DFT results

DFT-r2SCAN predicts that diffusion of the interstitial O along the Σ7 (321)[-111] symmetric tilt grain boundary in CsCl-type NiAl (remark: not checked against measurements; some host atoms leave their sites in the lowest form) has a defect segregation energy with respect to bulk NiAl (negative = bound) of -1.55 eV.
HSE06 on r2SCAN geometries gives an In atom (with a share of the trapped electrons; neighbours O at 2.14, 2.23, 2.23 and 2.32 Å; nearest metal In at 2.97 Å; 1.98 Å from the defect) at an O vacancy holding one H (charge -1; as H on metal; the missing O was bonded to 3 In and 1 Zn; nearest metals In at 1.6 Å, In at 2.0 Å, Zn at 2.1 Å, In at 2.7 Å and In at 3.4 Å) in amorphous In-Ga-Zn oxide (In:Ga:Zn = 5:1:3) (remark: such values missed their lab check, which had only other elements; a learned potential made the glass; it may ionize in a larger cell; metals trap two of the electrons, and in HSE06 such forms are almost never as stable as charge +1) a ¹¹⁵In NQCC (C_Q) of 285 MHz and an asymmetry parameter of the nuclear quadrupole interaction of 0.34.
r2SCAN+rVV10 gives the reaction OH* + H2O2 → OOH* + H2O (surface group's replacement) on hydroxylated α-Al₂O₃(0001) slab carrying 15.3 bridging OH groups per square nanometre (1.37 nm² cell) (remark: the product isn't quite the equation's) a new Al-O bond length in the product of 1.75 Å.
r2SCAN+rVV10 predicts that Sb_Se in free-standing monolayer GaSe has a thermodynamically stable charge state with the Fermi level at mid-gap of -1 e.
DFT-r2SCAN predicts that boundary diffusion of Al in hcp Ru along the (10-12)[1-210] symmetric tilt boundary (remark: this method missed its lab check; may depend on the cell's width) has an aluminum interstitial or interstitialcy migration barrier in the [10-1-1] direction of 1.59 eV.
r2SCAN with HSE06 band edges predicts that Re on In's site in InAl7N8 (Cm) (an ordered alloy) (remark: spin-orbit coupling matters here, and is left out; less sure for a partly filled d or f shell; the host's gap may be too narrow) has a (+1/+2) double donor level above the valence band of 2.48 eV, a (+1/+2) double donor level below the conduction band of 2.05 eV, a (0/+1) donor level above the valence band of 3.29 eV, a (0/+1) donor level below the conduction band of 1.24 eV, a (−1/0) acceptor level above the valence band of 4.12 eV and a (−1/0) acceptor level below the conduction band of 0.41 eV.
r2SCAN+rVV10 predicts that iPrOH adsorbed on Si(111), with one CH3 on each top Si atom (coverage 0.87 per nm², intact) (remark: not checked against measurements) has a ΔE_ads (negative means binding) of -0.28 eV.
PBE0-D3(BJ)//ωB97X-D3(BJ) gives the gas-phase dissociative ionization e⁻ + Nb(SiMe3)Cl4 → Nb(SiMe3)Cl3 + Cl⁺ + 2 e⁻ (remark: not checked against measurements) a thermodynamic threshold (T = 0 K) of 16.33 eV.